Computed values

Within DFT-PBEsol, NiSbO2 (C2221) (+2% uniaxial strain along [100]) is found to have a net spin moment of 0.3 μB per atom. Fe2MgO3 (C2/m) (pressurized to 1.5 GPa) was studied in DFT-r2SCAN (remark: not the ground state), where its net spin moment equals 0.0 μB per atom.